DFT results

| compound | symmetry | system | method | remark | result |
|---|---|---|---|---|---|
| trigonal PbBr2 | P3m1, No. 156 | isolated sheet, 1L | HSE06@PBE | - | electron affinity 3.94 eV |
| rhombohedral TiNbRu4Al2 | R-3m, No. 166 | - | DFT-PBEsol | - | lowest optical phonon at the zone centre (negative if imaginary) 145.0 cm⁻¹ |
| monoclinic MgCdZnO3 | C2/m, No. 12 | - | MACE-MPA-0 (machine-learned potential) | - | energy of formation -1.75 eV/atom |
| BiSbSe3 | - | isolated sheet | hybrid DFT (HSE06) | - | electron affinity 4.77 eV |
| hexagonal La2AgCuSi2 | P-6m2, No. 187 | (11-20) facet, 6.4 Å thick | DFT-PBEsol | - | work function 3.69 eV |
| Sc4InN5 | C2/m | (100) surface, 4.6 Å film | DFT (r2SCAN) | - | work function 3.73 eV |
| shandite-type Co3Pb2S2 | - | Al incorporated on the Pb sublattice (Al_{Pb}) (8-fold site), x_Al = 25% | DFT (LDA) | - | density of states within about 0.4 eV of the Fermi level 0.715 states/eV per atom; net spin moment of the cell 0.000 μB; largest spin moment on one atom 0.000 μB; spin polarisation near the Fermi level 3.05 % |
| In3GaSe3S | P3m1 | - | PBE+D3(BJ) | - | lattice constant a 3.933 Å; lattice constant c 16.28 Å |
| tetragonal HfSnO4 | I41/a, No. 88 | - | MACE-MPA-0+D3(BJ) (machine-learned potential) | - | energy of formation -2.78 eV/atom |
| Li2TaNbO6 | R3 | - | MACE-MPA-0 (machine-learned potential) | - | energy of mixing from LiNbO3 and LiTaO3 in the R3c structure -5.430 meV/atom |
| Ir2PdNiSi2Ge2 | Pm | - | DFT-PBEsol | - | density of states within about 0.4 eV of the Fermi level 0.274 states/eV per atom; energy of mixing from Ir2PdNiSi4 and Ir2PdNiGe4 in the Pm structure 39.15 meV/atom |
| orthorhombic PdNiGe2 | Pmn21, No. 31 | (100) facet, 3.5 Å thick | DFT-PBEsol | - | density of states within about 0.2 eV of the Fermi level 0.595 states/eV per atom |
| Sb2S2BrI | - | Se incorporated on the I sublattice (Se_{I}) in a sheet, x_Se = 16.7% | HSEsol | - | theoretical widest gap near the Fermi level 1.853 eV; theoretical gap between filled and empty levels 0.620 eV; net spin moment of the cell 1 μB; largest spin moment on one atom 0.347 μB |
| cubic ZnCdIn4O8 | F-43m, No. 216 | neutral interstitial Zn (Zn_{i}), 28-atom supercell, elemental reference states | DFT (LDA) | doubtful: it includes the strain energy of another functional's geometry | defect formation energy 2.00 eV |
| PtNiSi | I-4m2 | - | DFT-PBE | - | lowest optical phonon at the zone centre (negative if imaginary) 194.7 cm⁻¹ |
| trigonal RhPd2 | P-3m1, No. 164 | (0001) facet, 6.7 Å thick | DFT (r2SCAN) | - | density of states within about 0.2 eV of the Fermi level 1.936 states/eV per atom |